Crystal; Symmetry; System; Functional; Remark; Substitution energy E_sub [eV]
Ag₂FeSnSe₄; Pmn2₁, No. 31; Sb atom occupying a Sn lattice site (Sb_Sn), 1 of 4 replaced; MACE-MPA-0 (machine-learned potential); -; 0.73
Zn2AlNO2; Cmc21; Ga substituting for Al, 1 in 6; AM05; doubtful: it includes the strain energy of another functional's geometry; 2.09